DFT results

Formula; Symmetry; Case; Method; Remark; Result
Mg3Cd3S2Te4; Cm; -; HSE06; -; "a-axis length 18.96 Å; cell length b 4.459 Å; length of lattice vector c 8.885 Å; mass density 4.479 g/cm3; nearest-neighbor distance averaged over all atoms 2.655 Å; conventional unit-cell parameter β 103.5 degrees"
K2ZrTiO6; P2/m; 2 + 2 superlattice; PBEsol; -; "orientationally averaged electronic relative permittivity εr,∞ 4.607; directionally averaged long-wavelength refractive index 2.146"
AlGa2BP3Sb; P3m1, trigonal; superlattice, 1/1 stacking; LDA; -; calculated E_gap 0.00 eV
W4TaZrHf2Si4; Amm2, orthorhombic; superlattice, 1/1 stacking; optB88-vdW; -; DOS within ~0.4 eV of EF 0.671 states/eV per atom
GaIr3Er2; R-3m, rhombohedral; -; MACE-MPA-0 (machine-learned potential); -; B0 157 GPa
Rh2MoTa; P4/mmm, tetragonal; superlattice, 1/1 stacking; SevenNet-l3i5 (machine-learned potential); -; formation energy per atom -0.27 eV/atom
Mo2NbZrSi2; Pmn21, orthorhombic; -; r2SCAN; -; atomic volume 16.1 Å3/atom
SnPt2Co2U; P-4m2, tetragonal; superlattice, 2/2 stacking; PBEsol; doubtful; atomic volume 15.9 Å3/atom
InPdCoHf; P4/nmm, tetragonal; -; PBEsol; -; "a-axis length 4.371 Å; length of lattice vector c 6.642 Å; mass density 12.01 g/cm3; nearest-neighbor distance averaged over all atoms 2.703 Å; mean interatomic distance between hafnium and its 13 nearest neighbouring atoms 2.879 Å"
CuFeNiCo; Pmm2, orthorhombic; superlattice, 1/1 stacking; PBEsol; -; magnetic moment 1.16 μ_B/atom
ordered AgCdIn0.5Ga0.5; Pm, monoclinic; -; MACE-MPA-0 (machine-learned potential); -; Debye temperature from elastic constants 111.6 K
HfVSe2S2; P3m1; 4 + 4 superlattice; rMS-RPBEl; -; calculated E_gap 0.00 eV
MnCuNaTeSe; P3m1, trigonal; superlattice, 2/2 stacking; PBEsol; -; magnetic moment 0.99 μ_B/atom
Zr2Hf2C; P4/mmm, tetragonal; superlattice, 3/3 stacking; r2SCAN; -; "mass density 9.474 g/cm3; nearest-neighbor distance averaged over all atoms 2.472 Å; a-axis length 4.607 Å; length of lattice vector c 13.66 Å; mean interatomic distance between zirconium and its 2 nearest neighbouring atoms 2.465 Å; mean interatomic distance between hafnium and its 2 nearest neighbouring atoms 2.587 Å"
Sn2Zn2TeSSe2; P3m1; 2 + 2 superlattice; vdW-DF2; -; DOS within ~0.4 eV of EF 0.108 states/eV per atom
CrV5; Cmmm, orthorhombic; -; AM05; doubtful: it includes the strain energy of another functional's geometry; formation energy per atom -0.02 eV/atom